{"formula": "Cu₂CaGe₂", "sg": "I4/mmm", "case": "structure optimized with r2SCAN", "xc": "r2SCAN + Boltzmann transport with a constant mean free path", "remark": "this method missed its lab check", "initial slope dρ_H/dB of the ordinary Hall resistivity for B ∥ a at 295 K (negative if electron-like) [×10⁻¹⁰ m³/C]": 1.48, "low-field ordinary Hall coefficient RH at 295 K for B ∥ c [×10⁻¹⁰ m³/C]": 0.035, "ordinary Hall coefficient R0 in the weak-field limit at 295 K, averaged over directions (negative for electron-like carriers) [×10⁻¹⁰ m³/C]": 0.998}
{"formula": "rutile TiO2", "sg": "P42/mnm", "case": "F on O's site next to F on O's site, charge +2", "xc": "r2SCAN", "remark": "such values missed their lab check", "initial-state O 1s core-level binding-energy shift relative to the perfect crystal, averaged over 2 atoms 2.2 Å from the defect center [eV]": 0.01, "initial-state O 1s core-level binding-energy shift relative to the perfect crystal, averaged over 2 atoms 3.3 Å from the defect center [eV]": -0.06, "initial-state O 1s core-level binding-energy shift relative to the perfect crystal, averaged over 4 atoms 3.6 Å from the defect center [eV]": -0.01, "initial-state O 1s core-level binding-energy shift relative to the perfect crystal, averaged over 2 atoms 4.0 Å from the defect center [eV]": 0.18, "initial-state O 1s core-level binding-energy shift relative to the perfect crystal, averaged over 4 atoms 4.5 Å from the defect center [eV]": 0.20}